Calculated properties

With HSE, we obtain for tetragonal (P42/nmc) ZrO2 with C on 3.12% of the anion sites and compensating vacancies on 3.12% of the O sites (stress-free, Zr32C2O60 cell) (remark: not checked against measurements) an orientationally averaged ε∞ of 4.98. With HSE, we obtain for Ca,Ta-codoped polar orthorhombic ZrO2 (Pca2₁) with 6.25% Ca and 12.5% Ta on the cation sites (fully relaxed Zr26Ta4Ca2O64 supercell, one special quasi-random structure) (remark: not checked against measurements) an orientationally averaged ε∞ of 4.67. With r²SCAN, we obtain for ZrO2 (polar orthorhombic Pca2₁) doped with Tb on 12.5% of the cation sublattice and charge-balanced by vacancies on 3.12% of O sites (fully relaxed Zr28Tb4O62 supercell, one special quasi-random structure) (remark: not checked against measurements; a more distorted form of the stress-free polar phase is lower) an orientationally averaged ε∞ of 4.85. Calculations on t-ZrO2:Nd (P42/nmc) with 6.25% Nd on the cation sublattice and 1.56% charge-compensating V_O on the O sublattice (-2% biaxial strain relative to the polar phase's (111) plane, lowest-energy orientation for this phase, one Zr30Nd2O63 SQS cell) with r²SCAN+rVV10 (remark: not checked against measurements; the tetragonal cell is distorted, and is tetragonal only on average) yield an orientationally averaged ε∞ of 5.04. Calculations on tetragonal (P42/nmc) ZrO2 with Si on 3.12% of the cation sites and Ce on 3.12% of the cation sites (stress-free, one quasi-random Zr30SiCeO64 cell) with GGA-PBEsol (remark: not checked against measurements) yield an orientationally averaged ε∞ of 5.61. Calculations on P42/nmc tetragonal Hf0.5Zr0.5O2 containing 3.12% calcium and 6.25% tantalum on the metal sites (fully relaxed Zr15Hf14Ta2CaO64 supercell, one special quasi-random structure) with GGA-PBEsol (remark: not checked against measurements; the tetragonal cell is distorted, and is tetragonal only on average) yield an orientationally averaged ε∞ of 5.40. Calculations on tetragonal (P42/nmc) HfO2 with Lu on 6.25% of the cation sites and compensating vacancies on 1.56% of the O sites (clamped to the polar phase's (001) plane at +2% biaxial strain, in its own lowest orientation, one quasi-random Hf30Lu2O63 cell) with GGA-PBEsol (remark: not checked against measurements; the tetragonal cell is distorted, and is tetragonal only on average) yield an orientationally averaged ε∞ of 4.92. Calculations on tetragonal (P42/nmc) ZrO2 with Pr on 18.8% of the cation sites and compensating vacancies on 4.69% of the O sites (stress-free, one quasi-random Zr26Pr6O61 cell) with r²SCAN (remark: not checked against measurements; the tetragonal cell is distorted, and is tetragonal only on average; nearer to cubic than to tetragonal) yield an orientationally averaged ε∞ of 4.89. Calculations on Sr,Nb-codoped polar orthorhombic HfO2 (Pca2₁) with 3.12% Sr and 6.25% Nb on the cation sites (fully relaxed Hf29Nb2SrO64 supercell, one special quasi-random structure) with r²SCAN (remark: not checked against measurements) yield an orientationally averaged ε∞ of 4.80. With r²SCAN+rVV10, we obtain for polar orthorhombic (Pca21) ZrO2 with La on 9.38% of the cation sites and V on 9.38% of the cation sites (stress-free, one quasi-random Zr26La3V3O64 cell) (remark: not checked against measurements; the polar phase is strongly distorted) an orientationally averaged ε∞ of 5.18. With DFT-LDA, we obtain for tetragonal (P42/nmc) ZrO2 doped with 6.25 at.% Sn (cation basis) (0% biaxial strain relative to the polar phase's (001) plane, lowest-energy orientation for this phase, one Zr30Sn2O64 SQS cell) (remark: not checked against measurements) an orientationally averaged ε∞ of 5.51. Calculations on t-HfO2:Tb (P42/nmc) with 6.25% Tb on the cation sublattice and 1.56% charge-compensating V_O on the O sublattice (fully relaxed Hf30Tb2O63 supercell, one special quasi-random structure) with r²SCAN+rVV10 (remark: not checked against measurements) yield an orientationally averaged ε∞ of 4.73. Calculations on Al,Mo-codoped polar orthorhombic HfO2 (Pca2₁) with 12.5% Al and 6.25% Mo on the cation sites (fully relaxed Hf26Al4Mo2O64 supercell, one special quasi-random structure) with DFT-LDA (remark: not checked against measurements) yield an orientationally averaged ε∞ of 5.34. With r²SCAN+rVV10, we obtain for silicon-doped Hf0.25Zr0.75O2 in the polar Pca2_1 phase, Si on 3.12% of cation sites (fully relaxed Zr24Hf7SiO64 supercell, one special quasi-random structure) (remark: not checked against measurements) an orientationally averaged ε∞ of 4.94. Calculations on monoclinic (P21/c) Hf0.5Zr0.5O2 with Pr on 18.8% of the cation sites and compensating vacancies on 4.69% of the O sites (stress-free, one quasi-random Hf13Zr13Pr6O61 cell) with GGA-PBEsol (remark: not checked against measurements) yield an orientationally averaged ε∞ of 4.94. Calculations on Ca,W-codoped polar orthorhombic HfO2 (Pca2₁) with 3.12% Ca and 3.12% W on the cation sites (fully relaxed Hf30CaWO64 supercell, one special quasi-random structure) with r²SCAN+rVV10 (remark: not checked against measurements) yield an orientationally averaged ε∞ of 4.78.